First-principles data

With GGA-PBE, we obtain for the O3-lithium cobalt dioxide (11-20) surface (5.7 Å thin film) a surface energy γ of 2.02 J/m². Calculations on the MAX-phase Ta2GaC (10-10) surface (10.7 Å thin film) with GGA-PBEsol yield a surface energy γ of 3.13 J/m².